CdCoO2 [R-3m], biaxial ε∥ = +3.6%, (0001) plane | PBEsol | average Fermi velocity: 0.572 10⁵ m/s | spin polarization near the Fermi level: -98.54 % | maximum spin magnetic moment on a single atom: 2.517 μB
HfZrN2 [P-6m2] | RPBE (remark: doubtful) | average Fermi velocity: 4.815 10⁵ m/s
AlCu [R-3m], biaxial ε∥ = +1%, (10-10) plane | PBE (remark: doubtful) | average Fermi velocity: 7.680 10⁵ m/s
TiNb [Pmmn] | WC (remark: doubtful) | average Fermi velocity: 2.925 10⁵ m/s
TiS2 [P-3m1], +1.5% uniaxial strain along [11-20] | LDA | average Fermi velocity: 3.434 10⁵ m/s | energy relative to the unstrained structure: 1.839 meV per atom | applied uniaxial stress (σ > 0 for tension): 2.271 GPa
PbSiGe2 [P3m1], biaxial ε∥ = -1.5%, (0001) plane | PBE (remark: doubtful) | average Fermi velocity: 4.983 10⁵ m/s
HfCrN2 [P-6m2], same cell size and shape as HfTiN2 | PBE (remark: doubtful) | average Fermi velocity: 2.809 10⁵ m/s
hcp cadmium, biaxial ε∥ = -3%, (10-10) plane | PBEsol (remark: doubtful) | average Fermi velocity: 12.98 10⁵ m/s | energy relative to the unstrained structure: 15.44 meV per atom
NiCdZn2 [P4/mmm] | revTPSS (remark: doubtful) | average Fermi velocity: 6.728 10⁵ m/s
CaSi2 (calcium disilicide) [P6/mmm], same cell size and shape as BaSi2 | revPBE (remark: doubtful) | average Fermi velocity: 7.479 10⁵ m/s
NiAg3 [P4/mmm] | LDA | average Fermi velocity: 5.637 10⁵ m/s
PbSiAs2 [R3m] | PBE+D3(BJ) (remark: doubtful) | average Fermi velocity: 4.604 10⁵ m/s